DFT results

r²SCAN-D4//ωB97X-D3(BJ) predicts that the gas-phase dissociative electron attachment e⁻ + SnMe3(NiPr2) → SnMe3⁻ + NiPr2 (remark: not checked against measurements) has a minimum energy thermochemically required for the reaction at 0 K of 0.83 eV. r²SCAN-D4//rev-vdW-DF2 gives solid Cd(C6H10NS2)2(py) (C6H10NS2 has SMILES S=C([S-])N1CCCCC1) (molecular crystal, space group P21/c, 4 formula units per primitive cell) (remark: the same calculation in rev-vdW-DF2 missed its lab check on differences between like compounds) a ΔE$_{sub}$ (static, no vibrations) of 187.5 kJ/mol, a heat of sublimation at 298 K (approximated as static energy − 2RT) of 182.5 kJ/mol and a van der Waals (D4) contribution to the static-lattice sublimation energy of 111.5 kJ/mol. RPBE//rev-vdW-DF2 predicts that MoOF$_{4}$* → MoF$_{4}$* + O* on Mo(110) precovered with 14.3 Al/nm² (1.12 nm² cell) (remark: an adsorbed state may be short-lived; it may split as it lands; the barrier may be far too high, as the path may not begin at the reactant's lowest pose; the barrier may be far too high, as the top wasn't joined to the reactant; no saddle, as the path falls straight to the products) has an E$_{max}$(proposed path) − E(adsorbed reactant) of 0.66 eV. rev-vdW-DF2//r²SCAN+rVV10 gives HBr adsorbed on α-cristobalite SiO2(101) with 4.9 Si-H per nm² (coverage 0.61 per nm², intact) (remark: not checked against measurements) an adsorbate binding energy E$_{b}$ (more negative = stronger binding) of -0.22 eV. DD-PBE0 on HSE06 geometries predicts that Ga on Zn's site next to Li on Zn's site in InGaZnO4 in P2/m (Ga and Zn ordered in rows, charge +1, spin 1/2, about C1 symmetry, nucleus: In with 6 O at 2.15 to 2.26 Å, 3.11 Å from the atom with the most spin) (remark: the isotropic part lacks core polarization) has an isotropic part of the ¹¹⁵In hyperfine interaction of -15.3 MHz and a b(¹¹⁵In) (A∥ = a + 2b) of -0.54 MHz. HSE06 predicts that Tc replacing Sn in cassiterite (tin dioxide) (in its lowest form at each charge) (remark: the supercell may bias an open shell's anisotropy; not checked against measurements) has an algebraically smallest eigenvalue of P$_{ij}$, the elastic dipole tensor, in the +1 charge state with E$_{F}$ at the valence-band edge (positive if the crystal expands) of -9.0 eV, an intermediate principal value of the force dipole tensor (elastic dipole, positive for dilation of the crystal) in the +1 charge state, E$_{F}$ at the valence band top of -7.1 eV and a largest principal value of the elastic dipole tensor in charge state +1 with the Fermi level at the VBM (positive for lattice expansion) of -3.4 eV. r²SCAN+rVV10 predicts that the etch step *NiCl + *Cl → NiCl2(g) (the Ni is an adatom, and takes Cl from the terrace) on Ni(111) with a terrace Cl density of 4.8 per nm² (0.83 nm² cell) (remark: not checked against measurements; another form of the site takes a further ligand with no barrier; the open-shell product is less sure) has a reaction energy with the separated products as the final state of 2.69 eV. ωB97M-V//ωB97X-D3(BJ) predicts that the gas-phase protolysis Ir(CH2CHCHCH2)Cp + HCOOH → Ir(CH2CHCHCH2)(HCOO) + CpH (remark: this method missed its lab check on activation energies) has an enthalpic barrier at 298 K from infinitely separated reactants along the singlet reaction path of 142.2 kJ/mol. ωB97X-D3(BJ) predicts that the gas-phase protolysis MoHCp2(OH) + H2O → MoCp2(OH)2 + H2 has a Mo-O distance (new bond, first product) of 2.03 Å, a Mayer bond order (MBO) of the newly formed Mo–O bond in the first product of 0.86, a Mo Hirshfeld charge (first product) of 0.60 e, a second-product H–H separation for the newly formed bond of 0.76 Å and a MBO of the newly formed H–H bond in the second product of 1.00. r²SCAN+rVV10 gives the band of the symmetric Mo-F stretch of F bonded to Mo (one mode per cell) at the reacting site before the step O-H* + (O)2MoF4* → (O)3MoF3* + HF (earlier: MoF6 binds at O-H and loses F as HF, then the grafted group loses F as HF to another O-H) on hydroxylated α-Al2O3(0001), with 15.3 bridging OH per nm² (1.4 nm² cell) (remark: such values missed their lab check in r2SCAN+rVV10; less sure, as it couples to atoms that were held) a vibrational frequency in the harmonic approximation of 624 cm-1. PBEsol on HSE06 geometries predicts that a Mn interstitial defect paired with Au at a substitutional site in diamond cubic silicon (charge -1, spin 5/2, about C3v symmetry, nucleus: Si with 4 Si at 2.36 Å, 4.51 Å from the atom with the most spin, mean of 3 alike) (remark: not a gapped ground state in this method; sensitive to the k-mesh; the isotropic part lacks core polarization) has an isotropic HFCC of ²⁹Si of -3.25 MHz and a ²⁹Si anisotropic HFCC A$_{aniso}$ (A∥ = A$_{iso}$ + 2A_aniso) of -0.17 MHz. HISS predicts that In on Ga's site next to a vacancy of Ga in wurtzite GaN in P63mc (net spin 1 μB at charge -2 and 0 μB at charge -3) (remark: such barriers missed their lab check, and real ones can be far lower) has a classical barrier for electron capture at charge state -2 (configuration-coordinate diagram) of 0.16 eV, a Marcus activation energy for electron capture by the defect in charge state -2 of 0.18 eV and a Marcus barrier height for hole trapping at the defect with charge -3 of 1.47 eV.